Q: What does optB86b-vdW give for trigonal MgSe₃Zn₂ (space group P3m1)?
A: The E_f is -0.9 eV per atom.